Computed values

Calculations on Ru_Rh at the Σ5 (310)[001] STGB of CsCl-type RhAl (one solute atom per 0.84 nm²) with DFT (PBEsol) (remark: not checked against measurements) yield an energy change on moving the solute from a substitutional site in bulk RhAl to the most stable segregation site of 0.16 eV. Calculations on Al substituting for Rh at the coincidence interface of RhAl(110) with O-terminated α-quartz SiO2(0001) (one antisite atom per 1.25 nm², matched at 10:6 surface cells, rotated by 0°, SiO2 strained by 0.9% and -1.1%) with DFT (PBEsol) (remark: not checked against measurements; an idealized interface, with no sites tried inside the SiO2; the partner has distorted) yield an energy change on moving the solute from a substitutional site in bulk RhAl to the most stable segregation site of -5.56 eV.